formula & space group & case & method & remark & top optical phonon [cm-1] \\
\hline
ordered Cd$_{0.5}$Hg$_{0.5}$S & P$\bar{4}$m2 & pressurized to 2 GPa & CHGNet 0.3.0 (machine-learned potential) & without LO-TO splitting & 302 \\
Na$_2$SiTeO$_6$ & R3 & - & r²SCAN & without LO-TO splitting & 746 \\
BaCu$_4$As$_2$ & Cmmm & - & PET-OMAD-S (machine-learned potential) & without LO-TO splitting & 252 \\
ScZnAlO$_4$ & R3m & -1.2% [0001] uniaxial strain & PBEsol & without LO-TO splitting & 713 \\
HfPdAgAl & F$\bar{4}$3m & pressurized to 20 GPa & SevenNet-0 (machine-learned potential) & without LO-TO splitting & 287 \\
Mg$_2$CdHgTe$_4$ & Pm & - & PBEsol & without LO-TO splitting & 265 \\
Cd4S3Te & Cm & -1.5% uniaxial strain along [100], other dimensions held & Stillinger-Weber (force field) & without LO-TO splitting & 372 \\
PbGe5 & P63mc & - & PBEsol & without LO-TO splitting & 259 \\
Mg$_2$Pb$_3$S$_4$Se & R3m & - & HSE06 & without LO-TO splitting & 340 \\
CdNiC$_2$O$_6$ & R$\bar{3}$ & (0001) biaxial strain, ε = -1% & SevenNet-0 (machine-learned potential) & without LO-TO splitting & 1352 \\
BaPdSn$_2$ & R$\bar{3}$m & - & LDA & without LO-TO splitting & 166 \\
W$_3$RhAl$_4$ & Cmmm & - & PET-OMat-S (machine-learned potential) & without LO-TO splitting & 371 \\
Sc$_6$SiGeC$_2$ & Fm$\bar{3}$m & (001) biaxial strain, ε = -1.6% & PBEsol & without LO-TO splitting & 623 \\
Cd$_4$HgSSe$_4$ & R3m & (0001) biaxial strain, ε = +1.6% & r²SCAN & without LO-TO splitting & 268 \\
PdPtSi$_2$ & Pmn2$_1$ & - & PBEsol & without LO-TO splitting & 403 \\
SeOF$_2$ & P1 & pressurized to 2 GPa & rVV10 & without LO-TO splitting & 922 \\